crystal; symmetry; system; method; remark; result
ferroelectric orthorhombic hafnium oxide; -; La–La defect pair (La_Hf–La_Hf), minimum-energy configuration at every charge state; HSE06 hybrid DFT; "the pair may not be bound; its two charges lie on unlike sites or axes; not checked against measurements"; "(−2/0) level relative to the valence band maximum 1.03 eV; linear pressure coefficient of ε(0/-2) − E_VBM 7 meV/GPa; pressure coefficient of EC − ε(0/-2) 2 meV/GPa"
gallium nitride; -; vacancy–Al defect pair (V_Ga–Al_Ga), spin magnetic moments of 2 and 1 μB in charge states -1 and -2, respectively; HSE06 hybrid DFT; -; "(−2/−1) level relative to the valence band maximum 1.80 eV; (−2/−1) level's depth below the conduction band minimum 1.41 eV"
Zn4SeS3; P-43m; Pd substitutional on Zn (Pd_Zn), ordered phase of the alloy; G0W0@r2SCAN + r2SCAN relaxation energies; "less sure for a partly filled d or f shell; the host's gap may be too narrow; not converged with the cell's size; not checked against measurements"; (−2/−1) level relative to the valence band maximum 2.98 eV
α-Al2O3; R-3c; Re on Al's site, net spin 1 μB at charge -1 and 0 μB at charge -2; DD-r2SCAN; -; "(−2/−1) level relative to the valence band maximum 8.33 eV; (−2/−1) level's depth below the conduction band minimum 1.82 eV"
MgZn7Se8; F-43m; P substitutional on Mg (P_Mg), ordered phase of the alloy; G0W0@r2SCAN + r2SCAN relaxation energies; "a charge may not be stable; the host's gap may be too narrow; not converged with the cell's size; not checked against measurements"; (+1/+2) level relative to the valence band maximum 0.69 eV
α-quartz silica; P3_221; Mg–F defect pair (Mg_Si–F_O), spin magnetic moments of 1 and 0 μB in charge states 0 and -1, respectively; r2SCAN meta-GGA; this method missed its lab check; "acceptor ionization energy (−1/0) 1.29 eV; (−1/0) level's depth below the conduction band minimum 5.32 eV"
MgZnO2; Pmc21; Au on Mg's site, an ordered alloy; HSE06 hybrid DFT; "not converged with the cell's size; spin-orbit coupling matters here, and is left out; less sure for a partly filled d or f shell; the host's gap may be too narrow"; "(+1/+2) level relative to the valence band maximum 0.87 eV; (+1/+2) level's depth below the conduction band minimum 3.00 eV"
bixbyite In2O3; Ia-3; Hf on In's site next to interstitial O, in its lowest form at each charge; r2SCAN meta-GGA; "the pair may not be bound; one charge would lose its carrier to a band; not checked against measurements"; "(+1/+2) level relative to the valence band maximum -0.33 eV; linear pressure coefficient of ε(+2/+1) − E_VBM -15 meV/GPa; pressure coefficient of EC − ε(+2/+1) 49 meV/GPa"
4H-silicon carbide; -; vacancy–B defect pair (V_Si–B_C), hh configuration (C at an h site, Si at an h site), magnetic moment 0 μB in charge state +1 and 1 μB in charge state 0; HISS; "one charge is never the lowest (negative U); the same atoms are lower as another defect; the spin is unsure; it has rearranged away from the named sites; this method missed its lab check"; "(0/+1) level relative to the valence band maximum 2.56 eV; donor ionization energy (0/+1) 1.12 eV"
rutile germanium dioxide; P4_2/mnm; C substitutional on O (C_O); r2SCAN with HSE06 band edges; "an unsure finite-size correction; the host's gap may be too narrow"; "(+4/+6) level relative to the valence band maximum 1.24 eV; (+4/+6) level's depth below the conduction band minimum 2.52 eV; (0/+4) level relative to the valence band maximum 1.63 eV; (0/+4) level's depth below the conduction band minimum 2.13 eV"
cuprite cuprous oxide; -; Rh substitutional on Cu (Rh_Cu); HSE06 hybrid DFT; "spin-orbit coupling matters here, and is left out; less sure for a partly filled d or f shell"; "(0/+1) level relative to the valence band maximum 0.43 eV; donor ionization energy (0/+1) 1.60 eV; acceptor ionization energy (−1/0) 1.52 eV; (−1/0) level's depth below the conduction band minimum 0.51 eV"
an extra Sc atom in hydrogenated amorphous silicon carbide (SiC:H) with 42% H; -; mean over cells' lowest sites; HSE06 on r2SCAN geometries; "not checked against measurements; the glass is a bond-switching model; charge or spin leaves the guest in some cells; a charge between them is left out, as it didn't stay on the guest"; (+1/+3) level relative to the valence band maximum 0.00 eV